CsH8Pd2Rb3 in No. 81, pressure: 1 GPa by HSE06 hybrid DFT → calculated energy gap 4.30 eV
As4La2MnPt3 in No. 115, ferromagnetic order by r2SCAN meta-GGA → net spin moment 0.43 Bohr magnetons per atom
Rh6SbTa in No. 123, uniaxial ε_[110] = -3.6%, ε_⊥ = 0 by rMS-RPBEl → density of states N(E) averaged over approximately E_F ± 0.2 eV 0.528 states/eV per atom
GeO4Sn in No. 65, -2.4% (100) biaxial strain by r2SCAN meta-GGA → longest Ge bond length in the first coordination shell 1.897 Å, out-of-plane strain ε_⊥ for the (100) orientation 1.130 %
β-AgGaO2 by WC → calculated direct gap E_g,dir 0.292 eV [measured: band gap 2.1 eV (β)]
Ta3W13 in No. 38, +1% [010] uniaxial strain by r2SCAN meta-GGA → density of states N(E) averaged over approximately E_F ± 0.4 eV 0.364 states/eV per atom, E(ε) − E(0) 1.709 meV/atom, axial stress under uniaxial loading (tensile positive) 3.466 GPa
Fe3Mn2Ni3Pd2 in No. 123 by PET-OMat-S (machine-learned potential) → polycrystalline shear modulus in the Voigt-Reuss-Hill approximation 66.45 GPa, isotropic Young's modulus in the Voigt–Reuss–Hill (VRH) scheme 175.9 GPa, second-order elastic constant C11 264.2 GPa, second-order elastic constant C12 68.67 GPa, second-order elastic constant C13 151.5 GPa, second-order elastic constant C33 244.1 GPa
Ba3Mn2O3S4 in No. 173 by CHGNet 0.3.0 (machine-learned potential) → polycrystalline shear modulus in the Voigt-Reuss-Hill approximation 11.23 GPa, isotropic Young's modulus in the Voigt–Reuss–Hill (VRH) scheme 30.74 GPa, second-order elastic constant C11 58.27 GPa, second-order elastic constant C12 36.96 GPa, second-order elastic constant C13 31.35 GPa, second-order elastic constant C33 43.42 GPa
CuInPbS3 in No. 63 by r2SCAN meta-GGA → unit-cell edge length a 3.855 Å, unit-cell parameter b 12.62 Å, lattice parameter c 10.36 Å, ρ 6.353 g/cm^3, mean NN distance 2.458 Å, shortest S–neighbor distance in the first coordination shell 2.251 Å
PbTaNbO6 in P-1, P-1 order with 67% unlike pairs by SevenNet-l3i5 (machine-learned potential) → B_0 89 GPa
Cl6CuMnTl2 in No. 12, spiral order, spins rotating in 120° steps by DFT-LDA → net spin moment 0.00 Bohr magnetons per atom
Al4MgO8Zn in No. 216, pressure: 8 GPa by N12-SX → calculated direct gap E_g,dir 7.070 eV
C2SiW in No. 160, +0.8% [1-100] uniaxial strain by r2SCAN meta-GGA → cell volume per atom 11.7 Å³ per atom
In2Ni6SbSn in No. 25 by DFT (PBEsol) → E_form -0.17 eV/atom
CoLiSnTi in No. 216 by r2SCAN meta-GGA → second-order elastic constant C44 84.88 GPa, Poisson's ratio (Hill) 0.260, longitudinal wave velocity of the polycrystalline aggregate 5.873 km/s, polycrystalline transverse sound velocity 3.346 km/s, Debye temperature from elastic constants 459.6 K
C8H8BrNSe2 in No. 4, pressure: 2 GPa by HSE06+D3(BJ) (remark: doubtful) → harmonic average of the effective mass of holes over crystal directions 2.116 m_e